Computed values

crystal & symmetry & theory & energy of formation [eV per atom] \\
\hline
ZrSi3C2Ge2 & P3m1 & PET-MAD-S 1.6 (machine-learned potential) & 0.1 \\